crystal, space group, case, theory, remark, result
Ca6RhPt, Amm2, -, r2SCAN+rVV10, -, exfoliation energy 57.0 meV/Å²; exfoliation energy 271 meV/atom; layer states at Fermi level 0.44 per eV per atom; layer work function 3.02 eV; layer thickness between outermost nuclei 4.26 Å
monoclinic zirconium oxide, -, O interstitial, HSE06, -, transition level above valence band (+2/0) 0.97 eV; transition level below conduction band (+2/0) 4.24 eV; transition level above valence band (0/-2) 2.48 eV; transition level below conduction band (0/-2) 2.73 eV
InNi₂Zr₂Sb, "I4̄2d, tetragonal", "(101) surface plane, ZrSb termination above Ni, from the bulk band edges", r2SCAN, -, electron affinity 3.70 eV
Sn₃Pu, "Pm3̄m, cubic", "(110) surface plane, a half layer of PuSn termination above 2 Sn", r2SCAN, -, surface energy 0.77 J/m2
DyNaSe₂, "R3̄m, rhombohedral", "(101̄4) surface plane, DyNaSe2 termination above DyNaSe2, from the bulk band edges", HSE06, 4f levels left out, electron affinity 2.88 eV
BeGeSb₂, "I4̄2d, tetragonal", "(110) surface plane, Sb termination above BeGe, from the bulk band edges", HSE06, -, ionization energy 4.84 eV
wurtzite zinc(II) oxide, -, pair made of substitutional Ag on the Zn site and substitutional Na on the Zn site, r2SCAN, -, "lowest energy found relative to the nearest pair (charge -2, 4.56 Å apart) -0.18 eV"
Zr₀.₃₇₅Ti₀.₆₂₅O₂, "Pbca, orthorhombic", substitutionally disordered alloy, r2SCAN, -, mixing energy 22.6 meV/atom; interaction parameter 0.289 eV per shared site; density 4.56 g/cm³; volume above Vegard's law 0.1 %